DFT results

At the GGA-PBE level, Ho2NiB10 (Pbam, orthorhombic) shows a volume of 9.7 A^3/atom.

At the GGA-PBE level, FeCo9 (P-6m2, hexagonal) (at p = 6 GPa) shows an average DOS within approximately ±0.2 eV of the Fermi level of 0.938 states/eV per atom, a spin polarization P close to the Fermi level of -58.44 % and a maximum spin magnetic moment on a single atom of 2.304 Bohr magnetons.

At the GGA-PBE level, TaSiC2 (R3m, rhombohedral) shows an average DOS within approximately ±0.2 eV of the Fermi level of 0.391 states/eV per atom and a Fermi-surface average of v_F of 3.622 10⁵ m/s.

At the GGA-PBEsol level, ordered Zr0.5Ti0.5Ge (Pmmn, orthorhombic) (at p = 3 GPa) shows a volume of 16.8 A^3/atom.

At the GGA-PBE level, ordered W0.5Mo0.5O3 (P21/m, monoclinic) shows a minimum first-shell distance around O of 1.725 Å and a longest center-to-vertex distance in the O coordination polyhedron of 1.913 Å.

According to rigid-ion Morse (force field), rutile SnO2 (P42/mnm) (started as Imma) has a K_0 of 214 GPa. As measured, SnO2 (P42/mnm) has a bulk modulus of 205 GPa.

According to GGA-PBE, ordered Pb2AlTa0.5Nb0.5O6 (I4/mmm, tetragonal) has a directional harmonic mean hole mass ⟨1/m_h*⟩⁻¹ of 0.491 m_e, a G_VRH of 99.15 GPa, an E_VRH of 249.5 GPa, an elastic modulus C11 of 314.5 GPa and an elastic modulus C12 of 106.2 GPa.

According to LDA, ordered W0.5Mo0.5N (Pmm2, orthorhombic) (-1% strain applied along the [100] axis) has a Fermi-surface average of v_F of 5.338 10⁵ m/s.